First-principles data

monoclinic Hf0.5Zr0.5O2, space group P21/c, clamped to the polar phase's (011) plane at -1% biaxial strain, in its own lowest orientation, one quasi-random Hf16Zr16O64 cell | r²SCAN+rVV10 | mean Bader charge of O: -1.35 e